Simulation summary

Q: What does vdW-DF2 give for CO adsorbed on bare Ir(111) (coverage 0.98 per nm², intact)?
A: The shortest bond from adsorbate C to surface Ir is 1.87 Å.